thermal ALD of NiSi2 on Si-terminated NiSi2(111) from NiCp(NO), then SiH4 (doses: 10 Pa for 2 s then 100 Pa for 10 s, with 5 s purges) was studied in a mean-field microkinetic model on RPBE//rev-vdW-DF2 (worse than guessing on published processes) (remark: this model missed its lab check; growth from the precursor alone may be false; the model has no sink for the precursor's carbon, so any that stays limits growth; saturation is unsure, as dense layers rebuild the surface; no growth of NiSi2, with solid C favoured; that may be false, as this functional puts deposition too far uphill; not yet steady), where its net GPC (Ni, 400 °C) equals 0.014 atoms/nm² and its net GPC (Si, 400 °C) equals 0.00 atoms/nm².
thermal ALD of Ni2Si on Ni-terminated δ-Ni2Si(100) (axes b < a < c) from Ni(PF3)4, then SiCl4, then H2 (doses: 10 Pa for 2 s then 100 Pa for 10 s then 100 Pa for 10 s, with 5 s purges) was studied in a mean-field microkinetic model on r²SCAN+rVV10//rev-vdW-DF2 (worse than guessing on published processes) (remark: this model missed its lab check; growth from the precursor alone may be false; unlimited, CVD-like growth from an endless supply of gas, off the film's composition, with solid Ni12P5 favoured; not yet steady), where its net GPC (Ni, 100 °C) equals 0.37 atoms/nm² and its net GPC (Si, 100 °C) equals 0.026 atoms/nm².
Within a mean-field microkinetic model on rev-vdW-DF2 (worse than guessing on published processes), thermal NiSi ALD (substrate: Ni/Si-terminated NiSi(111), first pulse: CpNi(NO), second pulse: Si2H6) (doses: 10 Pa for 2 s then 100 Pa for 10 s, with 5 s purges) (remark: this model missed its lab check; the model has no sink for the precursor's carbon, so any that stays limits growth; saturation is unsure, as dense layers rebuild the surface; no growth of NiSi, with solid Si3N4 favoured; that may be false, as this functional puts deposition too far uphill) is found to have a net GPC (Ni, 100 °C) of 0.00 atoms/nm², a net GPC (Si, 100 °C) of 0.00 atoms/nm², a net GPC (Ni, 200 °C) of 0.00 atoms/nm² and a net GPC (Si, 200 °C) of 0.00 atoms/nm².